First-principles data

| compound | system | method | remark | intrinsic activation energy of the surface step, from the adsorbed reactant [eV] |
|---|---|---|---|---|
| the reaction Ru(Me-amd)2(CO)2* → Ru(Me-amd)(CO)2* + Me-amd* on Ru(0001) precovered with 10.1 H per nm² | 1.59 nm² cell, Me-amd: N,N'-dimethylacetamidinate | RPBE//rev-vdW-DF2 | the search may have missed a lower arrangement of the layer; DFT didn't follow the whole path; the reactant is unbound in this method, so this means little | 0.17 |